First-principles data

| formula | system | method | remark | initial-state In 1s binding energy relative to the average for indium in the defect-free film [eV] | initial-state contribution to the In 1s binding energy shift, referenced to the same atom with no defect present [eV] |
|---|---|---|---|---|---|
| amorphous In-Zn oxide (In:Zn = 2:1) | In atom (bonded to 5 O; 3.53 Å from the defect) at an O vacancy holding one H (charge -1; as H on metal; the missing O was bonded to 3 In and 1 Zn; nearest metals In at 1.8 Å, In at 2.3 Å, Zn at 2.7 Å, In at 3.7 Å and In at 3.8 Å) | r²SCAN | not checked against measurements; a learned potential made the glass; it may ionize in a larger cell; metals trap two of the electrons, and in HSE06 such forms are almost never as stable as charge +1; without the cell's charged background, about 0.2 eV higher per unit of positive charge; with the core hole its sign may differ | -0.54 | -0.33 |